DFT results

formula, space group, case, theory, remark, result
osmium (Os), P63/mmc, substitutional Ag (AgOs), r²SCAN, -, Bader charge of Ag 0.00 e; magnetic moment of Ag 0 μB; relaxation volume 2.3 Å³; shortest Ag-Os distance 2.72 Å
clean Ag(111) surface, -, "surface Ag atom (bonded to 9 Ag, and to Mo of the adsorbate; 0.2 Å below the adsorbate-free surface's top heavy atom) beside the adsorbed product of the step MoCl5 → MoCl4* + Cl*, adsorbed at a surface density of 0.87 × 10¹⁴ per cm²", r2SCAN on r2SCAN+rVV10 geometries, may be in another magnetic state; the product may have lower forms, "Bader charge of Ag (ground state) -0.08 e; Bader charge of Ag (with the core hole, counting its charge) 0.34 e"
interstitial Ag in amorphous Ni60Nb40, -, "optimized from starting points in the largest free-volume pockets, avg. over sites", r²SCAN, a learned potential made the glass, Bader charge of Ag (at the easiest hop's saddle) -0.51 e; Bader volume of Ag (at the easiest hop's saddle) 16.6 Å³; magnetic moment of Ag (at the easiest hop's saddle) 0 μB; distance from Ag to its nearest atom (at the easiest hop's saddle) 2.41 Å
interstitial Ag in amorphous InGaZnO4, -, "defect charge +2, ensemble average over cells", r²SCAN, a learned potential made the glass, Bader charge of Ag (at the start of migration) 0.93 e; net spin moment (at the start of migration) 1 μB; distance from Ag to its nearest atom (at the start of migration) 2.10 Å; strain energy of the glass (at the start of migration) 2.00 eV